{"formula": "MgZnSe2", "sg": "P3m1, #156", "case": "under uniaxial strain of +1.5% in the [0001] direction", "xc": "PET-MAD-S 1.6+D3(BJ) (machine-learned potential)", "mean atomic volume [Å³/atom]": 24.3}
{"formula": "calcium titanate-type MgAl2O4", "xc": "evGW0@r2SCAN", "calculated direct gap Eg,dir [eV]": 8.562}
{"formula": "Ni6PtPd", "sg": "Fm-3m", "xc": "v2-sregTM", "magnetic moment per atom [μ_B/atom]": 0.59}
{"formula": "ZnMg5Se4Te2", "sg": "P3m1, #156", "xc": "EV93", "hole effective mass (harmonic mean over directions) [mₑ]": 0.579}
{"formula": "C6H6F8O6", "sg": "C2/c, #15", "case": "pressure: 4 GPa", "xc": "DD-r2SCANH", "calculated direct gap Eg,dir [eV]": 9.458}
{"formula": "TaW2SiMo2", "sg": "I4/mmm, #139", "xc": "HSEsol", "DOS within ~0.4 eV of EF [states/eV per atom]": 0.535}
{"formula": "Ag2CdSiSe4", "sg": "I-42m, #121", "xc": "r²SCAN", "mean atomic volume [Å³/atom]": 25.7}
{"formula": "HgCu8", "sg": "I4/mmm, #139", "xc": "WC", "DOS within ~0.2 eV of EF [states/eV per atom]": 0.292}
{"formula": "ZrNbPd12Sb2", "sg": "I4/mmm, #139", "xc": "N12", "DOS within ~0.4 eV of EF [states/eV per atom]": 0.515}
{"formula": "CdHg2Zn2Se5", "sg": "R3m, #160", "xc": "r²SCAN", "mean atomic volume [Å³/atom]": 26.6}
{"formula": "Si3C4", "sg": "C2/m, #12", "case": "under +4.5% shear between [100] and [010]", "xc": "r²SCAN", "effective mass of electrons [mₑ]": 0.38}
{"formula": "WMo2S2Se2Te2", "sg": "P3m1, #156", "case": "(0001) biaxial strain, ε∥ = -3%, ε⊥ = 0", "xc": "r2SCAN+D3(BJ)", "strain energy per atom [meV/atom]": 29.32, "average in-plane stress (tensile positive) [GPa]": -7.704}